First-principles data

Q: What does ωB97M-V//ωB97X-D3(BJ) give for gaseous AsFCl2 (name: dichlorofluoroarsine)?
A: The energy of the optimised cation relative to the vertically ionised molecule is -0.39 eV.

Task: estimate the ωB97M-V//ωB97X-D3(BJ) result for gaseous CHCl2Br (name: bromodichloromethane).
Answer: energy of the optimised cation relative to the vertically ionised molecule -0.32 eV

Q: What does ωB97M-V//ωB97X-D3(BJ) give for gaseous BMe2(NH2) (name: aminodimethylborane)?
A: The energy of the optimised cation relative to the vertically ionised molecule is -0.75 eV.

Q: What does ωB97M-V//ωB97X-D3(BJ) give for gaseous HfCp2F (name: bis(cyclopentadienyl)fluorohafnium)?
A: The energy of the optimised cation relative to the vertically ionised molecule is -0.07 eV.

Task: estimate the ωB97M-V//ωB97X-D3(BJ) result for gaseous Si2Br6 (name: hexabromodisilane).
Answer: energy of the optimised cation relative to the vertically ionised molecule -0.61 eV

Q: What does ωB97M-V//ωB97X-D3(BJ) give for gaseous GeMe4 (name: tetramethylgermane)?
A: The energy of the optimised cation relative to the vertically ionised molecule is -1.04 eV.

Task: estimate the ωB97M-V//ωB97X-D3(BJ) result for gaseous TiClI (name: chloroiodotitanium).
Answer: energy of the optimised cation relative to the vertically ionised molecule -0.30 eV

Q: What does ωB97M-V//ωB97X-D3(BJ) give for gaseous MnO2F (name: fluorodioxomanganese) (remark: a ground state's spin is unsure; spin-contaminated)?
A: The positive-ion energy change on relaxing from the neutral's geometry (ion undergoes rearrangement) is -2.43 eV.

Q: What does ωB97M-V//ωB97X-D3(BJ) give for gaseous Sb(CF3)3 (name: tris(trifluoromethyl)antimony)?
A: The energy of the optimised cation relative to the vertically ionised molecule is -0.72 eV and the anion relaxation energy (E_relaxed − E_neutral geometry) is -1.11 eV.

Task: estimate the ωB97M-V//ωB97X-D3(BJ) result for gaseous SiH3(CF3) (name: (trifluoromethyl)silane) (remark: the ion is at best metastable).
Answer: energy of the optimised cation relative to the vertically ionised molecule -1.36 eV

Q: What does ωB97M-V//ωB97X-D3(BJ) give for gaseous TaHF2 (name: difluorohydridotantalum) (remark: a ground state's spin is unsure)?
A: The energy of the optimised cation relative to the vertically ionised molecule is -0.34 eV and the anion relaxation energy (E_relaxed − E_neutral geometry) is 0.00 eV.

Task: estimate the ωB97M-V//ωB97X-D3(BJ) result for gaseous Ta(NtBu)Cl3 (name: (tert-butylimido)trichlorotantalum).
Answer: energy of the optimised cation relative to the vertically ionised molecule -0.50 eV and anion relaxation energy (E_relaxed − E_neutral geometry) -0.48 eV

Task: estimate the ωB97M-V//ωB97X-D3(BJ) result for gaseous PS2 (name: phosphorus disulfide) (remark: spin-contaminated).
Answer: positive-ion energy change on relaxing from the neutral's geometry (ion undergoes rearrangement) -0.97 eV

Task: estimate the ωB97M-V//ωB97X-D3(BJ) result for gaseous SiMe3Et (name: ethyltrimethylsilane).
Answer: energy of the optimised cation relative to the vertically ionised molecule -1.05 eV

Q: What does ωB97M-V//ωB97X-D3(BJ) give for gaseous Sn(NH2)4 (name: tetraamidotin)?
A: The energy of the optimised cation relative to the vertically ionised molecule is -0.75 eV.

Q: What does ωB97M-V//ωB97X-D3(BJ) give for gaseous GeH2(iPr) (name: dihydrido(isopropyl)germanium)?
A: The energy of the optimised cation relative to the vertically ionised molecule is -0.86 eV and the anion relaxation energy (E_relaxed − E_neutral geometry) is -0.58 eV.